First-principles data

Within DFT-r2SCAN, GaCaP (Cmcm) is found to have a density of 3.54 g/cm³, an energy above competing phases of 3 meV/atom, a cohesive energy of 3.72 eV/atom and a states at Fermi level of 0.04 per eV per atom. Mo4BeC2 (Cmcm) was studied in DFT-r2SCAN, where its density equals 8.44 g/cm³, its energy above competing phases equals 72 meV/atom, its cohesive energy equals 6.04 eV/atom and its states at Fermi level equals 0.48 per eV per atom. Within HSE06+D3, ScSbS<sub>3</sub> (Pnma) is found to have a calculated band gap of 2.04 eV. Within r2SCAN+rVV10, Mg<sub>4</sub>Se<sub>3</sub>S (P-43m) is found to have a net magnetic moment of 0.00 μB per atom. Within DFT-HSE06, HgAg<sub>2</sub>SiSe<sub>2</sub>S<sub>2</sub> (C2) is found to have a net magnetic moment of 0.00 μB per atom. BeCu<sub>2</sub>SiTe<sub>4</sub> (I-42m) (temperature: 300, grain: 20, mass of: Be, mass: 112.4) was studied in Boltzmann equation in r2SCAN+rVV10, with Be's mass set to 112.4, where its mean lattice thermal conductivity in grains of 20 nm at 300 K by the Boltzmann equation in r2SCAN, with one element's mass changed equals 2.31 W/(m K). Pt2Sc2O7 (Fd-3m) was studied in DFT-r2SCAN, where its share of the positive part of the expansion at 300 K that modes with a negative Grüneisen parameter cancel, by r2SCAN equals 0.00 %, its mean linear thermal expansion at 300 K in the full quasi-harmonic approximation by r2SCAN equals 7.6 10⁻⁶/K, its highest thermal expansion in any direction at 300 K by r2SCAN equals 7.3 10⁻⁶/K, its lowest thermal expansion in any direction at 300 K by r2SCAN equals 7.3 10⁻⁶/K and its thermal expansion along the least expanding axis at 300 K by r2SCAN equals 7.3 10⁻⁶/K. Within r2SCAN, at 300 K with vibrations, AlGa<sub>3</sub>N<sub>4</sub> (Pm) is found to have a volume at 300 K with vibrations by r2SCAN of 11.22 Å³ per atom. Within r2SCAN+rVV10, a SnV<sub>8</sub>(100) slab (I4/mmm) is found to have a surface energy of 2.65 J/m². Within DFT-HSE06, ilmenite CdSnO3 (R-3) is found to have a calculated band gap of 2.79 eV. As measured, CdSnO3 (R-3) has a band gap of 3.07 eV (ilmenite). B33 ZrNi (Cmcm) was studied in DFT-r2SCAN, where its width of the hyperbolic range of photon energy equals 0.00 eV, its chroma C* equals 3, its lightness L* equals 78, its redness a* equals 0.00, its yellowness b* equals 3 and its least plasma energy over polarisations equals 3.30 eV. Ti2Pd3Pt3 (P63/mmc) was studied in DFT-r2SCAN, where its resistivity at 300 K of a square wire 8 nm wide in r2SCAN equals 138.9 μΩ cm. Ba3Ga2Ge2 (Immm) was studied in DFT-r2SCAN, where its bulk modulus equals 37 GPa. Within DFT-HSE06, Sb<sub>2</sub>SiO<sub>5</sub> (Cmc2<sub>1</sub>) is found to have a calculated least direct gap of 4.44 eV, a calculated band gap with spin-orbit coupling of 4.34 eV, a density of 5.25 g/cm³ and an energy above competing phases of 79 meV/atom. Within Boltzmann equation in r2SCAN+U+rVV10, VMg<sub>2</sub>Br<sub>6</sub> (C2/m) is found to have a share of the lattice thermal conductivity that is tunnelling between modes at 300 K by the Boltzmann equation in r2SCAN+U of 3.00 %, a ratio of the lattice thermal conductivity in r2SCAN+U with dispersion forces at 300 K in the best direction to that in the worst of 8 and a mean width of the phonons, as a share of their frequency, in r2SCAN+U with dispersion forces at 300 K of 2.0 %. Within DFT-r2SCAN, CoGa4 (R-3m) is found to have a density of 6.78 g/cm³, an energy above competing phases of 82 meV/atom, a cohesive energy of 3.28 eV/atom and a states at Fermi level of 0.34 per eV per atom.